Computed values

Formula  Space group  System  Method  Remark  Result
KNaI2  R-3m  -  DFT (PBEsol)  -  volume 37.5 Å³/atom
Mg3Cd2BeZn2S8  Cmm2  -  DFT (PBEsol)  -  formation energy -1.00 eV/atom
strontium digallide (SrGa2)  P6/mmm  Ba_Sr center, site fraction 1/8  vdW-DF-C09  doubtful: it includes the strain energy of another functional's geometry  substitution energy 0.12 eV
PbSbO2Br (100) surface  I4mm  d_slab = 5.9 Å  RPBE  -  electron affinity 4.07 eV
Si2GeO6  C222  -  MACE-MPA-0+D3(BJ) (machine-learned potential)  doubtful: the cell and its end members may not have kept one structure  energy of mixing from SiO2 and GeO2 in the P6222 structure 3.935 meV/atom
TaNb3N4O4  Cm  -  MACE-MPA-0 (machine-learned potential)  -  bulk modulus 192 GPa
chalcostibite copper antimony disulfide (100) surface  Pnma  d_slab = 15.0 Å  r2SCAN meta-GGA  -  mean distance to the nearest neighbour 2.335 Å; distance between the film's outermost nuclei 13.95 Å; shortest distance between two atoms 2.179 Å
ordered GaP0.4As0.6 (11-20) surface  R3m  d_slab = 3.9 Å  MACE-MPA-0 (machine-learned potential)  -  surface energy 0.57 J/m2
Cu4Zn (110) surface  I4/m  d_slab = 12.3 Å  DFT (PBE)  -  surface energy 1.55 J/m2
HfTaNbC3 (010) surface  Imm2  d_slab = 6.7 Å  DFT (PBEsol)  -  density of states within about 0.2 eV of the Fermi level 0.225 states/eV per atom
ordered W0.25Mo0.75 (0001) surface  R-3m  d_slab = 5.4 Å  DFT (PBEsol)  -  density of states within about 0.2 eV of the Fermi level 1.191 states/eV per atom
In3As2Sb  I-4m2  -  DFT (PBEsol)  -  volume 30.1 Å³/atom
Cd2SeTe  P3m1  (11-20) surface, 4.5 Å film  DFT (PBE)  -  mean distance to the nearest neighbour 2.654 Å; distance between the film's outermost nuclei 3.010 Å; shortest distance between two atoms 2.604 Å
WMoN2  P63/mmc  neutral N interstitial, 32-atom cell, from the pure elements  revPBE  doubtful: it includes the strain energy of another functional's geometry  formation energy 5.26 eV
NaCdGa2  Fm-3m  -  MACE-MPA-0 (machine-learned potential)  doubtful: the cell and its end members may not have kept one structure  energy of mixing from NaCd3 and NaGa3 in the Fm-3m structure 13.91 meV/atom
TiAl3-type VPt3 (100) surface  -  d_slab = 5.8 Å  PET-OMat-S (machine-learned potential)  -  surface energy 2.24 J/m2